Calculated properties

Crystal; Space group; Case; Theory; d_min(In–X) in bulk, X = any neighboring atom, charge state -1 [Å]; Lowdin charge of In, bulk defect in charge state -1 [e]
SiC; #216; substitutional In on the Si site at the C-core 90° Shockley partial, Burgers vector 1/6⟨112⟩, line along ⟨110⟩, glide plane (111), core structure: glide set, with the double-period reconstruction, one defect per 12.3 Å of line; r²SCAN; 2.12; 0.66